First-principles data

Ti<sub>2</sub>VO<sub>6</sub> (titanium vanadium oxide) [P4<sub>2</sub>/mnm], double counting: following, bands: r2scan, kelvin: 600, wavelength: 633; r2SCAN+DMFT at 600 K with no U on the anions; reflectance at 633 nm by DMFT 24 %; absorption coefficient at 633 nm by DMFT 2.0 per μm; photon energy at which an insulator's absorption reaches 5 per μm by DMFT 2.4 eV; solar absorptance of an insulator's 200 nm film by DMFT 47 %
Mn<sub>3</sub>Fe<sub>5</sub>O<sub>12</sub> (manganese iron oxide) [R-3], double counting: following, bands: pbesol, kelvin: 600, wavelength: 633; PBEsol+DMFT at 600 K with no U on the anions; reflectance at 633 nm by DMFT 15 %; absorption coefficient at 633 nm by DMFT 5.1 per μm; photon energy at which an insulator's absorption reaches 5 per μm by DMFT 1.4 eV; solar absorptance of a 200 nm film by DMFT 61 %